Calculated properties

compound	case	method	remark	nuclear quadrupole coupling constant C_Q of ⁶⁷Zn [MHz]	η (EFG)
amorphous InGaZnO4 (cooled at 270 K/ps)	Zn atom (bonded to 5 O; 3.74 Å from the defect) at an O vacancy (charge 0; the missing O was bonded to 1 In, 2 Ga and 1 Zn; nearest metals Ga at 1.5 Å, Zn at 1.7 Å, Ga at 2.4 Å, In at 2.5 Å and In at 3.5 Å)	DFT (r2SCAN)	such values missed their lab check; a learned potential made the glass	23.4	0.88